Pd3In (Pm-3m) by LAK (remark: not checked against measurements) -> product ρλ of resistivity and mean free path (constant mean free path) 10.4 ×10⁻¹⁶ Ω m²
titanium(III) nitride (Fm-3m), isotropic in-plane tensile strain, (110) orientation, out-of-plane lattice spacing optimized by PBEsol (remark: past the first instability in r2SCAN) -> mean in-plane true stress (at 22% biaxial strain) 60.6 GPa, mean in-plane true stress (at 24% biaxial strain) 60.3 GPa, mean in-plane true stress (at 26% biaxial strain) 59.6 GPa, mean in-plane true stress (at 28% biaxial strain) 58.7 GPa
anatase TiO2 with 2 B for Ti and 1 O vacancy in 16 formula units, lowest arrangement found, stress-free, space group P-1, the ideal anatase cell's axes a ≤ b by LDA (remark: the same calculation in r2SCAN+rVV10 missed its lab check) -> soft-mode frequency along a 287 cm-1, soft-mode frequency along b 213 cm-1, soft-mode frequency along c 318 cm-1, soft-mode share of the ionic permittivity along a 0.18, soft-mode share of the ionic permittivity along b 0.23, soft-mode share of the ionic permittivity along c 0.13
HfO2 in the tetragonal P42/nmc structure with Pr replacing 12.5% of the cations, charge-balanced by vacancies on 3.12% of the O sites, stress-free, Hf28Pr4O62 SQS supercell, one configuration by PBEsol (remark: not checked against measurements; the tetragonal cell is distorted, and is tetragonal only on average) -> shortest edge of the pseudocubic cell 5.112 Å, middle edge of the pseudocubic cell 5.121 Å, longest edge of the pseudocubic cell 5.167 Å
clean Ru(0001), reaction C2H5S* → C2H5* + S* at a full inhibitor layer of ethanethiol (bound by EtSH → C2H5S* + ½ H2; 6.3 per nm²), in-plane cell area 1.57 nm² by transition-state theory on r2SCAN+rVV10 (remark: this method missed its lab check on layers' densities and losses) -> Arrhenius activation energy of the forward reaction (250 °C) 0.82 eV, log10 of the prefactor of the forward reaction in s⁻¹ (250 °C) 13.1, log10 of the rate constant of the forward reaction in s⁻¹ (250 °C) 5.2, log10 of the forward rate per site in s⁻¹, ignoring the reverse reaction (250 °C) 5.2
monoclinic hafnium(IV) oxide (P21/c), C on the Hf site (C_Hf), charge state 0, off-center C resembling a vacancy-interstitial pair, defect density 1e20 cm⁻³, directional average by HSE06 (partly with r2SCAN force constants) + T-matrix and Boltzmann transport (remark: the same calculation in r2SCAN missed its lab check; the host's anharmonic force constants fit less well than usual) -> reduction of the lattice thermal conductivity at 300 K 28 %, added thermal resistivity at 300 K 30 m K/kW
gaseous AlMe2(NHEt) by PBE0-D3(BJ) -> dipole moment 0.44 D, HOMO energy -6.57 eV, calculated HOMO-LUMO gap 6.18 eV, zero-point energy 403.8 kJ/mol, standard entropy at 298 K 418 J/(mol K), harmonic wavenumber of the strongest infrared band 774 cm-1
GaIrLi2 (F-43m) by r2SCAN + Boltzmann transport with electron-phonon scattering (remark: this method missed its lab check) -> phonon-limited resistivity at 295 K 6.79 μΩ cm, electron mean free path at 295 K, as ρλ over the phonon-limited resistivity 15.0 nm
amorphous In-Ga-Zn oxide (In:Ga:Zn = 1:4:1), Ga atom (bonded to 4 O; 3.21 Å from the defect) at an O vacancy holding two H (charge 0; as two H on metals; the missing O was bonded to 1 In and 2 Ga; nearest metals Ga at 2.1 Å, Ga at 2.4 Å, In at 2.5 Å, Ga at 2.9 Å and Ga at 3.3 Å) by r²SCAN (remark: such values missed their lab check; a learned potential made the glass) -> quadrupole coupling C_Q of ⁷¹Ga 16.8 MHz, field-gradient asymmetry η 0.53
N vacancy close to the Si(001)/Si4O5N2 interface, within a-Si4O5N2, 1.9 Å beyond interface 2, first shell of 3 Si by HSE06 (remark: one site in one model; one charge is only metastable; a lower state of another sort isn't counted; this method missed its lab check) -> transition level above valence band of Si (0/-1) 1.44 eV, transition level below conduction band of Si (0/-1) -0.31 eV, transition level above valence band of amorphous Si4O5N2 (0/-1) 3.71 eV, transition level below conduction band of amorphous Si4O5N2 (0/-1) 2.29 eV
gas-phase dissociation GeMe3(SiMe3) → GeMe3 + SiMe3 by PBE0-D3(BJ)//ωB97X-D3(BJ) (remark: not checked against measurements) -> bond dissociation energy at 0 K 3.16 eV
clean Cu(111), reaction HfCp(NMe2)3 → C11H22HfN3* + H* (by C-H scission; HfCp(NMe2)3 = (cyclopentadienyl)tris(dimethylamido)hafnium) at a full inhibitor layer of butylamine (bound by BuNH2 → C4H10N* + ½ H2; 6.1 per nm²), less one molecule per cell,, in-plane cell area 1.48 nm² by optB88-vdW//r2SCAN+rVV10 (remark: not checked against measurements; a higher saddle may lie on the way; a surface atom is drawn up, over an unknown barrier; an unconfirmed saddle) -> transition-state energy (relative to the separated reactants) 1.44 eV, activation barrier (from the adsorbed state) 2.21 eV, shift of the transition-state energy by the inhibitor (inhibited less uninhibited surface, each at its best site) 1.97 eV
amorphous Ta2O5 with 4.7 OH per nm², reaction [C2H3O2]H* + HfCl4 → [C2H3O2]HfCl3* + HCl at a full inhibitor layer of acetic acid (bound by AcOH + OH* → C2H3O2* + H2O; 3.9 per nm²), 1.27 nm² cell, gas at 10 Pa by transition-state theory on rev-vdW-DF2//r2SCAN+rVV10 (remark: not checked against measurements; one patch of a glass that a learned potential made; the slab has a lower form; with estimated vibrations) -> Arrhenius activation energy of desorption of the gaseous product (250 °C) 0.28 eV, log10 of the rate constant of desorption of the gaseous product in s⁻¹ (250 °C) 12.4
monoclinic (P21/c) Hf0.5Zr0.5O2 with Al on 6.25% of the cation sites, compensating vacancies on 1.56% of the O sites and uncompensated vacancies on 3.12% of the O sites, stress-free, one quasi-random Hf15Zr15Al2O61 cell by PBEsol (remark: not checked against measurements) -> calculated band gap (counting any defect levels) 0.8 eV
gaseous PHCl⁻, singlet, anion of: chlorohydridophosphorus by ωB97X-D3(BJ) -> Hirshfeld charge on the P atom -0.56 e, Hirshfeld charge on the H atom -0.09 e, Hirshfeld charge on the Cl atom -0.35 e
amorphous indium gallium zinc oxide with an atomic ratio of In:Ga:Zn = 1:1:2, Zn atom (neighbours O at 1.92, 1.94, 2.00 and 2.05 Å; nearest metal Zn at 2.90 Å), quenched structure 6, no defects by r2SCAN ΔSCF (remark: not checked against measurements; a learned potential made the glass) -> core-level Zn 2p binding-energy shift (relative to its element's mean in the defect-free film) 0.09 eV